Calculated properties

ZrO2:Ge in the polar orthorhombic phase at 12.5% cation substitution, the dopants filling adjacent (100) cation planes in turn, free of stress, Zr28Ge4O64 per cell, coherent 180° polarization switching through the tetragonal (t) phase; r2SCAN+rVV10 (remark: not checked against measurements); polarisation switching barrier: 47.1 meV per formula unit; energy difference between the reversed and initial states at fixed dopant positions: 2.5 meV per formula unit; ferroelectric polarization Ps along c, half of the total reversal 2P_s: 37.3 μC/cm²
polar orthorhombic Hf0.5Zr0.5O2 (space group Pca2₁), Hf16Zr16O64 SQS (one configuration), (001) film strained biaxially by -2%, collective polarization reversal, o-t-o path; GGA-PBEsol (remark: not checked against measurements); polarisation switching barrier: 61.2 meV per formula unit; ferroelectric polarization Ps along c, half of the total reversal 2P_s: 60.7 μC/cm²
Al0.75Sc0.25N (wurtzite), Si content 6.25% of cation sites, compensating cation vacancies 2.08% of cation sites, zero stress, one Al32Sc12Si3N48 SQS supercell, best unconstrained minimum-energy path found for switching 48 f.u.; HSE06 on r2SCAN+rVV10 geometries (remark: not checked against measurements); polarisation switching barrier: 65.8 meV per formula unit
polar orthorhombic (Pca21) Hf0.5Zr0.5O2 with Ge on 3.12% of the cation sites, stress-free, one quasi-random Zr16Hf15GeO64 cell, uniform polarization reversal through the tetragonal structure; HSE06 on r2SCAN+rVV10 geometries (remark: not checked against measurements); polarisation switching barrier: 33.5 meV per formula unit
ZrO2:Te (Pca2₁, Te on 6.25% of cation sites), zero stress, one Zr30Te2O64 SQS supercell, best unconstrained minimum-energy path found for switching 32 f.u.; LDA (remark: not checked against measurements); polarisation switching barrier: 49.7 meV per formula unit
Al0.67Sc0.33N (wurtzite), Gd content 12.5% of cation sites, zero stress, one Al26Sc16Gd6N48 SQS supercell, best unconstrained minimum-energy path found for switching 48 f.u.; LDA (remark: not checked against measurements); polarisation switching barrier: 46.1 meV per formula unit
HfO2 (polar orthorhombic, Pca2_1) co-doped with Y on 6.25% and Sc on 6.25% of cation sites, with charge-compensating vacancies on 3.12% of the O sublattice, σ = 0, one Hf28Y2Sc2O62 SQS supercell, coherent polarization reversal with polar/spacer layer exchange; r²SCAN (remark: not checked against measurements); polarisation switching barrier: 46.7 meV per formula unit; energy difference between the reversed and initial states at fixed dopant positions: 16.9 meV per formula unit; ferroelectric polarization Ps along c, half of the total reversal 2P_s: 43.7 μC/cm²
GaN (wurtzite), Gd content 41.7% of cation sites, zero stress, one Ga28Gd20N48 SQS supercell, best unconstrained minimum-energy path found for switching 48 f.u.; r2SCAN+rVV10 (remark: not checked against measurements); polarisation switching barrier: 47.0 meV per formula unit
AlN (wurtzite), Hf content 12.5% of cation sites, compensating cation vacancies 4.17% of cation sites, zero stress, single Al40Hf6N48 SQS, homogeneous polarization switching via the nonpolar h-BN-like phase; r2SCAN+rVV10 (remark: not checked against measurements); polarisation switching barrier: 139.1 meV per formula unit; energy difference between the reversed and initial states at fixed dopant positions: 4.0 meV per formula unit; ferroelectric polarization Ps along c, half of the total reversal 2P_s: 118.0 μC/cm²
polar orthorhombic (Pca21) HfO2 with uncompensated vacancies on 1.56% of the O sites, (111) film at +2% biaxial strain, Hf32O63 cell, uniform polarization reversal with oxygen crossing the cation planes, through Pbcm; r²SCAN (remark: not checked against measurements); polarisation switching barrier: 192.7 meV per formula unit; energy difference between the reversed and initial states at fixed dopant positions: 0.0 meV per formula unit; ferroelectric polarization Ps along c, half of the total reversal 2P_s: 72.6 μC/cm²
polar orthorhombic (Pca21) HfO2 with Ba on 3.12% of the cation sites and compensating vacancies on 1.56% of the O sites, (111) film at 0% biaxial strain, one quasi-random Hf31BaO63 cell, uniform polarization reversal with the polar and spacer layers swapping roles; GGA-PBEsol (remark: not checked against measurements; another path to the same state is lower); polarisation switching barrier: 83.8 meV per formula unit
wurtzite GaN with 8.33% Be on the cation sublattice and 8.33% O on the anion sublattice, zero stress, single Ga44Be4N44O4 SQS, homogeneous polarization switching via the nonpolar h-BN-like phase; LDA (remark: not checked against measurements); polarisation switching barrier: 433.6 meV per formula unit; energy difference between the reversed and initial states at fixed dopant positions: 2.0 meV per formula unit; ferroelectric polarization Ps along c, half of the total reversal 2P_s: 135.1 μC/cm²
Al0.67Sc0.33N (wurtzite), Ga content 8.33% of cation sites, (0001) film under -1% biaxial strain, one quasirandom Al28Sc16Ga4N48 supercell, lowest of the unconstrained polarization-reversal paths found, 48 f.u. reversed; GGA-PBEsol (remark: not checked against measurements); polarisation switching barrier: 70.5 meV per formula unit
Pca2₁ Hf0.5Zr0.5O2 with 6.25% Mn on cation sites, compensated by vacancies on 3.12% of O sites, 0 GPa, one Hf15Zr15Mn2O62 quasirandom supercell, spatially uniform +P to −P switching, cross-plane oxygen motion through Pbcm; HSE06 on r2SCAN+rVV10 geometries (remark: not checked against measurements); polarisation switching barrier: 164.4 meV per formula unit
Pca2₁ Hf0.5Zr0.5O2 with 6.25% La on cation sites, compensated by vacancies on 1.56% of O sites, Hf15Zr15La2O63 SQS (one configuration), (001) film strained biaxially by -1%, collective polarization reversal, o-t-o path; r2SCAN+rVV10 (remark: not checked against measurements; the tetragonal structure is distorted); polarisation switching barrier: 62.2 meV per formula unit; energy difference between the reversed and initial states at fixed dopant positions: 45.3 meV per formula unit; ferroelectric polarization Ps along c, half of the total reversal 2P_s: 49.2 μC/cm²
wurtzite Al0.67Sc0.33N with Mg on 8.33% of the cation sites and Hf on 8.33% of the cation sites, stress-free, one quasi-random Al24Sc16Hf4Mg4N48 cell, uniform polarization reversal through the layered hexagonal structure; HSE06 on r2SCAN+rVV10 geometries (remark: not checked against measurements); polarisation switching barrier: 25.5 meV per formula unit
boron- and yttrium-codoped wurtzite AlN, with 12.5% and 12.5% of cation sites occupied, respectively, zero stress, one Al36B6Y6N48 SQS supercell, best unconstrained minimum-energy path found for switching 48 f.u.; GGA-PBEsol (remark: not checked against measurements); polarisation switching barrier: 52.4 meV per formula unit
wurtzite AlN with Sc on 50% of the cation sites, (0001) film at +2% biaxial strain, one quasi-random Al24Sc24N48 cell, uniform polarization reversal through the layered hexagonal structure; r²SCAN (remark: not checked against measurements); polarisation switching barrier: 28.5 meV per formula unit; energy difference between the reversed and initial states at fixed dopant positions: 1.2 meV per formula unit
polar orthorhombic (Pca21) HfO2, (011) film at -1% biaxial strain, uniform polarization reversal with oxygen crossing the cation planes, through Pbcm; HSE06 on r2SCAN+rVV10 geometries (remark: not checked against measurements); polarisation switching barrier: 197.8 meV per formula unit
Pca2₁ ZrO2 with 6.25% Co on cation sites, compensated by vacancies on 3.12% of O sites, 0 GPa, one Zr30Co2O62 quasirandom supercell, spatially uniform +P to −P switching, cross-plane oxygen motion through Pbcm; HSE06 on r2SCAN+rVV10 geometries (remark: not checked against measurements); polarisation switching barrier: 146.9 meV per formula unit
ZrO2:Ce (Pca2₁, Ce on 6.25% of cation sites), (001) film under -1% biaxial strain, one quasirandom Zr30Ce2O64 supercell, lowest of the unconstrained polarization-reversal paths found, 32 f.u. reversed; GGA-PBEsol (remark: not checked against measurements); polarisation switching barrier: 29.1 meV per formula unit
calcium- and silicon-codoped wurtzite AlN, with 12.5% and 12.5% of cation sites occupied, respectively, zero stress, single Al36Ca6Si6N48 SQS, homogeneous polarization switching via the nonpolar h-BN-like phase; HSE06 on r2SCAN+rVV10 geometries (remark: not checked against measurements); polarisation switching barrier: 271.6 meV per formula unit
Pca2₁ Hf0.5Zr0.5O2 with 6.25% Y on cation sites, compensated by vacancies on 1.56% of O sites, Hf15Zr15Y2O63 SQS (one configuration), (111) film strained biaxially by +1%, collective polarization reversal, o-t-o path; r2SCAN+rVV10 (remark: not checked against measurements); polarisation switching barrier: 43.5 meV per formula unit; energy difference between the reversed and initial states at fixed dopant positions: 14.0 meV per formula unit; ferroelectric polarization Ps along c, half of the total reversal 2P_s: 46.6 μC/cm²; out-of-plane spontaneous polarization: 26.8 μC/cm²
HfO2:Ce (Pca2₁, Ce on 6.25% of cation sites), (111) film under +2% biaxial strain, one quasirandom Hf30Ce2O64 supercell, lowest of the unconstrained polarization-reversal paths found, 32 f.u. reversed; HSE06 on r2SCAN+rVV10 geometries (remark: not checked against measurements; the saddle is unconfirmed); polarisation switching barrier: 38.2 meV per formula unit
Hf0.5Zr0.5O2 (polar orthorhombic, Pca2_1) co-doped with Al on 6.25% and Y on 6.25% of cation sites, with charge-compensating vacancies on 3.12% of the O sublattice, zero stress, one Hf14Zr14Al2Y2O62 SQS supercell, best unconstrained minimum-energy path found for switching 32 f.u.; HSE06 on r2SCAN+rVV10 geometries (remark: not checked against measurements); polarisation switching barrier: 58.6 meV per formula unit
Pca2₁ ZrO2 with 6.25% Y on cation sites, compensated by vacancies on 1.56% of O sites, (001) film under +2% biaxial strain, one quasirandom Zr30Y2O63 supercell, lowest of the unconstrained polarization-reversal paths found, 32 f.u. reversed; GGA-PBEsol (remark: not checked against measurements; the path passes a structure below both polar states); polarisation switching barrier: 9.3 meV per formula unit
zinc- and titanium-codoped wurtzite AlN, with 4.17% and 4.17% of cation sites occupied, respectively, zero stress, single Al44Zn2Ti2N48 SQS, homogeneous polarization switching via the nonpolar h-BN-like phase; GGA-PBEsol (remark: not checked against measurements); polarisation switching barrier: 174.0 meV per formula unit; energy difference between the reversed and initial states at fixed dopant positions: 1.8 meV per formula unit; ferroelectric polarization Ps along c, half of the total reversal 2P_s: 132.2 μC/cm²
Pca2₁ ZrO2 with 3.12% Sr on cation sites, compensated by vacancies on 1.56% of O sites, Zr31SrO63 SQS (one configuration), (111) film strained biaxially by -2%, collective polarization reversal, o-t-o path; GGA-PBEsol (remark: not checked against measurements); polarisation switching barrier: 41.1 meV per formula unit; energy difference between the reversed and initial states at fixed dopant positions: 32.5 meV per formula unit; ferroelectric polarization Ps along c, half of the total reversal 2P_s: 52.2 μC/cm²
Pca2₁ Hf0.5Zr0.5O2 with 12.5% Fe on cation sites, compensated by vacancies on 3.12% of O sites, 0 GPa, one Hf14Zr14Fe4O62 quasirandom supercell, spatially uniform +P to −P switching, cross-plane oxygen motion through Pbcm; GGA-PBEsol (remark: not checked against measurements; includes an atom's hop to another site; an electronic state is unsure); polarisation switching barrier: 123.1 meV per formula unit; energy difference between the reversed and initial states at fixed dopant positions: 16.6 meV per formula unit; ferroelectric polarization Ps along c, half of the total reversal 2P_s: 71.9 μC/cm²
Pca2₁ ZrO2 with 6.25% Sc on cation sites, compensated by vacancies on 1.56% of O sites, Zr30Sc2O63 SQS (one configuration), (111) film strained biaxially by 0%, collective polarization reversal, o-t-o path; r²SCAN (remark: not checked against measurements); polarisation switching barrier: 30.5 meV per formula unit; energy difference between the reversed and initial states at fixed dopant positions: 4.5 meV per formula unit; ferroelectric polarization Ps along c, half of the total reversal 2P_s: 47.8 μC/cm²
Al0.67Sc0.33N (wurtzite), Y content 16.7% of cation sites, zero stress, single Al24Sc16Y8N48 SQS, homogeneous polarization switching via the nonpolar h-BN-like phase; GGA-PBEsol (remark: not checked against measurements); polarisation switching barrier: 58.2 meV per formula unit; energy difference between the reversed and initial states at fixed dopant positions: -0.2 meV per formula unit
wurtzite Al0.67Sc0.33N with Y on 8.33% of the cation sites, (0001) film at -3% biaxial strain, one quasi-random Al28Sc16Y4N48 cell, lowest unconstrained path found for polarization reversal in 48 formula units; r²SCAN (remark: not checked against measurements); polarisation switching barrier: 65.0 meV per formula unit